Q: What does r2SCAN+rVV10 give for tetragonal LaPdGa3 (I-4m2)?
A: The modulus of rigidity is 34 GPa and the modulus of elasticity is 92 GPa.

Q: What does r²SCAN give for orthorhombic YRuB2 (Pnma)?
A: The modulus of rigidity is 115 GPa and the modulus of elasticity is 288 GPa.

Task: estimate the r²SCAN result for cubic PrTl7 (Fm-3m) (spin polarization neglected).
Answer: modulus of rigidity 12.6 GPa and modulus of elasticity 34.2 GPa

Q: What does r²SCAN give for Th6Mn23-type Lu6Fe23 (Fm-3m)?
A: The modulus of rigidity is 75 GPa and the modulus of elasticity is 189 GPa.

Task: estimate the r²SCAN result for triclinic NaLiB2N2H10 (P-1).
Answer: modulus of rigidity 6 GPa and modulus of elasticity 16 GPa

Task: estimate the r2SCAN+rVV10 result for rhombohedral Sb8Se3 (R-3m).
Answer: modulus of rigidity 24 GPa and modulus of elasticity 59 GPa

Task: estimate the r²SCAN result for rhombohedral Ni4AlGe3 (R3).
Answer: modulus of rigidity 47 GPa and modulus of elasticity 127 GPa

Task: estimate the r²SCAN result for Sc5Ge3 (P63/mcm).
Answer: modulus of rigidity 73 GPa and modulus of elasticity 172 GPa

Q: What does r²SCAN give for hexagonal Mn2Co3Si (P63/mmc)?
A: The modulus of rigidity is 85 GPa and the modulus of elasticity is 217 GPa.

Q: What does r²SCAN give for orthorhombic HfVW (Imma)?
A: The modulus of rigidity is 55 GPa and the modulus of elasticity is 150 GPa.

Task: estimate the r²SCAN result for hexagonal Lu2Co3Ru (P63/mmc).
Answer: modulus of rigidity 20 GPa and modulus of elasticity 57 GPa

Task: estimate the r²SCAN result for rhombohedral MgZnTi2O6 (R3).
Answer: modulus of rigidity 81 GPa and modulus of elasticity 211 GPa

Task: estimate the r²SCAN result for potassium tetrasilicate wadeite.
Answer: modulus of rigidity 65 GPa and modulus of elasticity 160 GPa
Experimentally, K2Si4O9 (amorphous) has a shear modulus of 19.35 GPa and a Young's modulus of 48 GPa.

Task: estimate the r²SCAN result for rhombohedral Ta2MnAl3 (R-3m).
Answer: modulus of rigidity 125 GPa and modulus of elasticity 299 GPa

Q: What does r2SCAN+rVV10 give for monoclinic (NH4)2(H3PO4)(SO4) (Pc)?
A: The modulus of rigidity is 11 GPa and the modulus of elasticity is 29 GPa.

Task: estimate the r²SCAN result for cubic barium fluoride (Fm-3m).
Answer: modulus of rigidity 26 GPa and modulus of elasticity 68 GPa
In the lab, it shows a shear modulus of 25 GPa and a Young's modulus of 65.8 GPa.